[rVV10] ordered Sn₀.₂₅Si₀.₇₅ in R3̄m, #166, +3% (0001) biaxial strain: calculated VBM–CBM gap = 0.0 eV
[GW (G0W0 from r²SCAN)] ScGa2AlN4 in Cmmm, +1% biaxial strain in the (010) plane: calculated VBM–CBM gap = 1.5 eV
[rev-vdW-DF2] Ru₂Nb in I4/mmm, #139, lattice parameters set to MoRu₂ values: calculated VBM–CBM gap = 0.0 eV
[AM05] AlBN₂ in R3m, #160, at 6 GPa: calculated VBM–CBM gap = 2.7 eV
[HSE] antiperovskite AlTi₃C, uniaxial strain ε = +0.75% along [110]: calculated VBM–CBM gap = 0.0 eV
[OFR2] ZnAuCuGeS₄ in I4̄, #82: calculated VBM–CBM gap = 0.4 eV
[HSE] AlGaScN₃ in P3m1, #156, +1% axial strain along [11̄00] at fixed cross-section: calculated VBM–CBM gap = 2.5 eV
[HSE] ZnAgPdSc in F4̄3m, #216: calculated VBM–CBM gap = 0.0 eV
[HSE] GaGeSb in P3̄m1, #164: calculated VBM–CBM gap = 0.0 eV
[B3LYP] chalcopyrite GaAgS₂ in I4̄2d, #122: calculated VBM–CBM gap = 2.5 eV; vs measured: band gap 2.7 eV
[HSE] CaBaPCl in R3m, #160: calculated VBM–CBM gap = 2.1 eV
[GGA-PBEsol] Zn₄Ca₃BaGe₄ in C2/m, #12, uniaxial strain ε = -0.8% along [001]: calculated VBM–CBM gap = 0.0 eV
[HSE] RbCdSbBr3Cl3 in P1, -0.8% uniaxial strain along [100]: calculated VBM–CBM gap = 3.9 eV
[r²SCAN+SOC] Al₂Sr₂Si₂PN₅ in P1, #1: calculated VBM–CBM gap = 3.2 eV
[r²SCAN] YAsO₃ in R3m, #160, lattice parameters set to InAsO₃ values: calculated VBM–CBM gap = 4.6 eV
[WC] Pd₅Ta in Cmmm, #65, +2.4% (010) biaxial strain: calculated VBM–CBM gap = 0.0 eV